{"compound": "Ba2PdZn4Ge3", "space_group": "C222", "system": "Zn-site Al (AlZn) (site 3 of 3), on 1 of 12 sublattice sites", "method": "HSE06", "remark": "doubtful: it includes the strain energy of another functional's geometry", "substitution energy E_sub [eV]": -0.3}